DFT results

formula & symmetry & case & method & remark & result \\
\hline
amorphous SiO2 with 4.1 OH per nm² & - & band of the bend of OH bonded to Si (mixed with the motion of the slab's own bonds; Si-O stretch of OH bonded to Si; the 2nd highest in wavenumber of 3 such; one mode per cell) at the reacting site before the step O-H* + Hf(NEtMe)4 → O-Hf(NEtMe)3* + HNEtMe, 1.5 nm² cell & r2SCAN+rVV10 & not checked against measurements; one small patch, and a learned potential made the glass; less sure, as it couples to atoms that were held & infrared intensity I⊥ (per cell, field perpendicular to the surface plane) 62 km/mol \\
antiferrodistortive strontium titanium oxide & - & (Na_Sr–Sc_Ti) defect complex, charge -1, spin 1/2, about C1 symmetry, nucleus: O with 2 Ti at 2.05 to 2.07 Å, 1 Na at 2.74 Å and 2 Sr at 2.74 to 2.81 Å, with the most spin & HSE06 & this charge is never the stable one; some of the distortion may be the host's own & ¹⁷O HFC principal value Aii (lowest in magnitude) 66.7 MHz; ¹⁷O A-tensor eigenvalue of intermediate magnitude 67.1 MHz; principal component of A(¹⁷O) with the largest absolute value -261 MHz; core correction A1c to the ¹⁷O Fermi-contact hyperfine coupling 94.5 MHz \\
ruthenium aluminide (RuAl) & Pm-3m, No. 221 & Ca_Al defect, Δμi ≤ 0 and vacancy E_f ≥ 0 as the only bounds on the rich limits, no limits from other compounds & r2SCAN & not checked against measurements & defect formation energy of dissolved Ca, Ru-rich chemical potentials, bulk Ca reference 2.37 eV; defect formation energy of dissolved Ca, Al-rich chemical potentials, bulk Ca reference 3.79 eV \\
iridium monosilicide (IrSi) & Pnma, No. 62 & vacancy-mediated migration of tungsten, Ir-site species + V_Ir pair, cell setting with b < a < c & r2SCAN & not checked against measurements & Eb(solute–vacancy), with Eb > 0 for attraction 0.10 eV \\
the reaction CoCl2* + Si* → CoCl* + SiCl* on Si-terminated CoSi2(111) precovered with 16.1 Si per nm² & - & 1.12 nm² cell & optB88-vdW//rev-vdW-DF2 & this method puts whole depositions too far uphill; it may split as it lands & reaction energy at infinite separation of the adsorbed species -0.05 eV \\
Ge on Si's site near the interface of SiO2 on Si0.75Ge0.25(001) strained to Si & - & 3.3 Å deep in the a-SiO2 layer measured from interface 2, bonded to 4 O & HSE06 & one site in one model & spin-only total magnetic moment of the supercell, charge state 0 0.00 Bohr magnetons; distance from the Ge atom to its nearest bonded neighbor, O, in the 0 charge state 1.719 angstrom; IAO charge of the Ge atom, charge state 0 1.74 e \\
aqueous cleavage of the Si-O bond of Si(CH2NH2)(OH)2-OSiH3 (a cluster model of a low-k film or a silane's monolayer) by acid hydrolysis with H3O⁺ & - & 3 additional explicit H₂O, etchant at 1 mol L⁻¹, associative reaction path & ωB97M-V/SMD//B3LYP-D4 & this method missed its lab check & electronic energy of TS1 (Si–O bond formation and 2 H transfers) relative to the separated reactants -58.7 kJ mol⁻¹; electronic energy of INT (adduct) relative to infinitely separated reactants -62.3 kJ mol⁻¹; E_elec(TS2, Si–O breaking and H transfer) − E_elec(separated reactants) -54.3 kJ mol⁻¹ \\
aqueous [Ti(H2PO4)(H3PO4)(OH)(H2O)3]²⁺ & - & octahedral, singlet, ligand bound by 2 phosphoryl O, protonated at phosphoryl O ×5; ligand, in any protonation state: phosphate & ωB97M-V/SMD//B3LYP-D4 with no outer waters & - & E_HOMO -11.720 eV; LUMO level (possibly a diffuse orbital) -1.056 eV; solvation energy ΔE_solv in implicit solvent -898.5 kJ mol⁻¹; dipole moment (origin at the center of mass) 18.37 D \\